Computed values

Within rev-vdW-DF2, the dissociation of adsorbed CH₂CC into adsorbed CHCC and H on W(110) (remark: not checked against measurements) is found to have a ΔE of reaction with adsorbates at infinite separation of -0.29 eV. The reaction SiH2* → SiH* + H* (decomposition of an adsorbed fragment; the group's H moves to a surface Si atom that is bonded to its site) bridging neighbouring atoms of two dimers in one row (Si and Si) on otherwise clean Si(001)-2×1 with in-plane strain ε∥ = +3.0% (2.51 nm² cell) was studied in RPBE//r²SCAN+rVV10 (remark: not checked against measurements; a bare dimer is flat rather than buckled in some state; a state with two lone dangling bonds may have a lower, spin-polarized form; on this stretched face a flat dimer may be lower; the reference surface isn't in its lowest form), where its reaction energy ΔE equals 0.14 eV. Within rev-vdW-DF2//r²SCAN+rVV10, the reaction SiH2(NEt2)2 → C8H21N2Si* + H* (by C-H scission; SiH2(NEt2)2 = bis(diethylamino)silane) on pristine Mo(110) (1.12 nm² cell) (remark: not checked against measurements) is found to have a reaction energy to the adsorbed products, relative to the separated reactants of -3.69 eV. The reaction [C2H3O2]* + Hf(NMe2)4 → NMe2* + [C2H3O2]Hf(NMe2)3 (Hf(NMe2)4 = tetrakis(dimethylamido)hafnium) at a full inhibitor layer of acetic acid (bound by AcOH + OH* → C2H3O2* + H2O; 3.4 per nm²) on amorphous SiO₂ surface bearing 4.1 OH groups per nm² (1.45 nm² cell) was studied in rev-vdW-DF2//r²SCAN+rVV10 (remark: not checked against measurements; one patch of a glass that a learned potential made; the slab has a lower form), where its reaction energy to the adsorbed products, relative to the separated reactants equals -1.56 eV and its reaction energy to the fully separated products, referenced to the separated reactants equals -0.70 eV. Within optB88-vdW//rev-vdW-DF2, the reaction cyclo[C(C(CH3)2)CH(O)CHC(CH2)CHCH]* + O* → cyclo[C(C(CH2)(CH3))CH(O)CHC(CH2)CHCH]* + OH* on Ru(0001) (remark: not checked against measurements) is found to have a ΔE of reaction with adsorbates at infinite separation of 0.05 eV. the reaction cyclo[CH2CH2CHCHCH]* → CpH* + H* on Mo/N-terminated β-Mo2N(001) was studied in rev-vdW-DF2 (remark: not checked against measurements), where its ΔE of reaction with adsorbates at infinite separation equals -0.35 eV. The reaction Ga-O + HF → Ga-F + H-O of one molecule with one Ga-O bond in amorphous-phase InGaZnO₄ (at one 1.92 Å bond picked as typical, with the attacked Ga bonded to 5 O, and the leaving O to 1 Ga, 2 Zn and 1 In at angles of 102°, 105° and 109° to the bond) was studied in r²SCAN+rVV10 (remark: this method missed its lab check on reaction energies; a learned potential made the glass; other bonds change too; the search is unsure in glasses with a metal; the molecule falls apart with no barrier; the attacked bond doesn't fully break; includes a lasting rearrangement of the glass), where its ΔE_rxn (vs. free molecule + empty glass, negative = favourable) equals -0.82 eV. *SiCl₄ → *SiCl₃ + *Cl on the Ni/Si-terminated NiSi(111) facet was studied in r²SCAN+rVV10//rev-vdW-DF2 (remark: not checked against measurements), where its ΔE of reaction with adsorbates at infinite separation equals -1.67 eV. Within optB88-vdW//rev-vdW-DF2, the elementary step Ir(C₂H₅)(CO)₃* + * → Ir(CO)₃* + C₂H₅* on Ir(111) (remark: this method puts whole depositions too far uphill; a ligand is bound by another atom than usual) is found to have a ΔE of reaction with adsorbates at infinite separation of -0.14 eV. Within PBE0-D3(BJ) on r²SCAN+rVV10 geometries, the reaction Al-O + CH3OH → Al-OCH3 + H-O of one molecule with one Al-O bond in amorphous Al2O3 (at one 1.72 Å bond picked for a low product, with the attacked Al bonded to 4 O, and the leaving O to 3 Al at angles of 127° and 148° to the bond) (remark: the same calculation in r2SCAN+rVV10 missed its lab check on reaction energies; a learned potential made the glass; other bonds change too; the search is unsure in glasses with a metal; the molecule falls apart with no barrier; the attacked bond doesn't fully break) is found to have a ΔE_rxn (vs. free molecule + empty glass, negative = favourable) of -0.22 eV. Within RPBE//rev-vdW-DF2, conversion of the ring species cyclo[C(CCHO)CCHCHCH]* to cyclo[C(CCH)CCHCHCH]* with release of O* onto Rh(211) (remark: not checked against measurements) is found to have a ΔE of reaction with adsorbates at infinite separation of -0.27 eV. Ta(CH₃)₃Cl* dissociation into Ta(CH₃)₂Cl* + CH₃* on the nitrogen-terminated (10-11) surface of ε-TaN was studied in rev-vdW-DF2 (remark: this method puts whole depositions too far uphill), where its ΔE of reaction with adsorbates at infinite separation equals -0.57 eV.